r²SCAN+rVV10 run on slab model of the orthorhombic Pca21 ZrO2 (101) surface (free-standing, 8 cation layers), polar axis along c, 3 HCl adsorbed on each surface per 37 Å² cell (remark: not checked against measurements; it may have no barrier to the lower form; only metastable) finished: mean bond length in cation layer 1 (counted from the polarization's positive face) = 2.243 Å, mean bond length in cation layer 2 (counted from the polarization's positive face) = 2.158 Å, mean bond length in cation layer 3 (counted from the polarization's positive face) = 2.126 Å, mean bond length in cation layer 4 (counted from the polarization's positive face) = 2.127 Å, mean bond length in cation layer 5 (counted from the polarization's positive face) = 2.142 Å, mean bond length in cation layer 6 (counted from the polarization's positive face) = 2.123 Å
r2SCAN run on non-crystalline InGaZnO4 formed by cooling at 270 kelvin per picosecond, O atom (bonded to 2 In and 1 Ga; to 2 In, 1 Ga and 1 Zn without the defect; 2.64 Å from the defect) at an O vacancy holding one H (charge -1; as H on metal; the missing O was bonded to 1 In, 1 Ga and 1 Zn; nearest metals Zn at 1.6 Å, In at 2.0 Å, Ga at 2.5 Å, Zn at 3.1 Å and Zn at 3.5 Å) (remark: such values missed their lab check; a learned potential made the glass; it may ionize in a larger cell; metals trap two of the electrons, and in HSE06 such forms are almost never as stable as charge +1; includes a lasting rearrangement of the glass) finished: quadrupole coupling C_Q of ¹⁷O = -2.69 MHz, field-gradient asymmetry η = 0.80